First-principles data

crystal & space group & system & functional & result \\
\hline
NiSi2 & I4/mcm & +0.8% biaxial strain in the (001) plane & DFT (PBEsol) & density of states within about 0.2 eV of the Fermi level 0.315 states/eV per atom; energy relative to the unstrained cell 1.829 meV/atom; mean in-plane stress, positive in tension 3.018 GPa \\
PtCuGe₂ & Pnnm, no. 58 & - & DFT (r2SCAN) & density of states within about 0.2 eV of the Fermi level 0.316 states/eV per atom \\
Ag₂In & P6₃/mmc, no. 194 & - & DFT (PBEsol) & density of states within about 0.2 eV of the Fermi level 0.226 states/eV per atom \\
Au3In2 & P-3m1 & -1% biaxial strain in the (0001) plane & DFT (PBEsol) & density of states within about 0.2 eV of the Fermi level 0.300 states/eV per atom \\
TiNbRu₄Al₂ & R3̄m, no. 166 & - & DFT (LDA) & density of states within about 0.2 eV of the Fermi level 0.549 states/eV per atom \\
HfRhGe & P6̄2m, no. 189 & at 2 GPa & DFT (PBE) & density of states within about 0.2 eV of the Fermi level 0.640 states/eV per atom \\
Hf3Ti3N4 & R32 & at 4 GPa & DFT (PBEsol) & density of states within about 0.2 eV of the Fermi level 0.398 states/eV per atom \\
CoVSi₂ & Pmmm, no. 47 & - & DFT (PBE) & density of states within about 0.2 eV of the Fermi level 0.886 states/eV per atom; mean Fermi velocity 2.097 10⁵ m/s; shear modulus (Hill average) 33.20 GPa; Young's modulus (Hill average) 94.06 GPa \\